* hexagonal BeSe [P6_3/mmc], at 4 GPa: DFT-HSE06 electron effective mass 0.38 m_e
* monoclinic In3Ga4AlN8 [Pm]: DFT-r2SCAN electron effective mass 0.14 m_e